IrB [P63/mmc]; DFT (r2SCAN); resistivity times mean free path, ρλ (along c): 12.83 10⁻¹⁶ Ω m²
AgCu3Ga2 [P3m1], on the lattice of AgCu3Al2; DFT-PBEsol; resistivity times mean free path, ρλ (along c): 9.667 10⁻¹⁶ Ω m²
La$_2$Sb [P4/nmm, no. 129]; DFT (r2SCAN); resistivity times mean free path, ρλ (along c): 41.58 10⁻¹⁶ Ω m²
Cu$_4$AgRh [P4/mmm, no. 123]; DFT (r2SCAN); resistivity times mean free path, ρλ (along c): 13.90 10⁻¹⁶ Ω m²